Computed values

ZrNbRuC(11$\bar{2}$0) surface in P$\bar{6}$m2 (film 7.8 angstroms in thickness) was studied in EV93, where its electron work function equals 3.0 eV.

Within DFT-PBEsol, Rh$_{5}$AgIn$_{4}$(1 0 1) surface in P4/mmm (film 6.2 angstroms in thickness) is found to have an electron work function of 4.1 eV.

Within DFT-HSE06, the (100) surface of SrMg2PtGa in I4mm (6.6 Å film) is found to have an electron work function of 3.3 eV.

ZrCoGe(0 0 1) surface in Pnma (film 10.7 angstroms in thickness) was studied in SOGGA, where its electron work function equals 3.4 eV.

Mo$_{2}$SiGe$_{3}$(0 1 0) surface in Cm (film 8.2 angstroms in thickness) was studied in DFT (LDA), where its electron work function equals 4.9 eV.

Mg$_{2}$LaPd$_{2}$(1 0 0) surface in I4/mmm (film 4.1 angstroms in thickness) was studied in DFT-PBEsol, where its electron work function equals 3.5 eV.

Within DFT-PBEsol, Au$_{2}$Sn(1 0 1) surface in I4/mmm (film 6.8 angstroms in thickness) (remark: doubtful) is found to have an electron work function of 4.4 eV.

Fe$_{2}$Al(1 0 1) surface in I4/mmm (film 13.6 angstroms in thickness) was studied in DFT-r2SCAN, where its electron work function equals 3.8 eV.

Titanium-site scandium in a sheet of HfZrTi$_{2}$S$_{8}$ (1 out of 6) was studied in DFT-r2SCAN (remark: doubtful), where its electron work function equals 6.8 eV.

Within PBEsol+D3(BJ), the (001) surface of SrCaAuN in Cmcm (9.8 Å film) is found to have an electron work function of 2.5 eV.

Within r²SCAN+rVV10, W$_{4}$Ni$_{9}$(10$\bar{1}$1) surface in R$\bar{3}$m (film 3.9 angstroms in thickness) is found to have an electron work function of 4.9 eV.

Within DFT-r2SCAN, a thin film exposing the (100) face of YbAu$_{2}$Si$_{2}$ (around 11 angstroms thick, outermost gold swapped out for platinum) is found to have an electron work function of 4.3 eV.